clean W(110), inhibitor layer of trimethoxy(phenyl)silane (bound by SiPh(OMe)3 → SiC9H13O3* + ½ H2), A = 1.48 nm², θ = 0.7 molecules nm⁻² by r2SCAN+rVV10 → mean Si–W bond distance between adsorbate and surface 3.07 Å, mean C–W bond distance between adsorbate and surface 2.40 Å, mean O–W bond distance between adsorbate and surface 2.24 Å, average Bader charge on each molecule's largest adsorbed fragment -1.61 e, Δμz of the cell relative to the uninhibited surface, with z along the outward normal and positive meaning positive end outward 1.14 e Å